Calculated properties

compound; symmetry; case; theory; result
Zr4GaSiC2; P-6m2; -; r2SCAN; volume 16.6 A^3/atom
Ba₂Pd₄AuBi₃; P4̄m2, tetragonal; constrained to the Ba₂Pd₄AuSb₃ lattice; optPBE-vdW; calculated band gap Eg 0.00 eV